First-principles data

## amorphous Ga-Zn oxide (Ga:Zn = 5:1), O atom (bonded to 2 Ga and 1 Zn; 3.34 Å from the defect) at interstitial H (charge +1; as a hydroxyl; nearest metals Ga at 2.3 Å, Ga at 2.4 Å, Ga at 2.5 Å, Ga at 2.5 Å and Ga at 3.1 Å)
r2SCAN results
remark: not checked against measurements; a learned potential made the glass; without the cell's charged background, about 0.2 eV higher per unit of positive charge; with the core hole its sign may differ
initial-state chemical shift of the O 1s binding energy from its mean in the defect-free film: -0.56 eV
defect-induced initial-state shift in the O 1s binding energy of the same atom: -0.35 eV

## amorphous Ga-Zn oxide (Ga:Zn = 1:5), O atom (bonded to 4 Zn; 3.84 Å from the defect) at an O vacancy (charge +2; the missing O was bonded to 4 Zn; nearest metals Zn at 2.1 Å, Zn at 2.3 Å, Zn at 2.3 Å, Zn at 2.4 Å and Zn at 2.9 Å)
r2SCAN results
remark: not checked against measurements; a learned potential made the glass; without the cell's charged background, about 0.2 eV higher per unit of positive charge; with the core hole its sign may differ
initial-state chemical shift of the O 1s binding energy from its mean in the defect-free film: 0.17 eV
defect-induced initial-state shift in the O 1s binding energy of the same atom: 0.15 eV